Computed values

compound; symmetry; method; calculated smallest direct gap [eV]; calculated band gap with SOC [eV]
Li₆Si₂O₇; P4̄2₁m; HSE06; 6.91; 6.71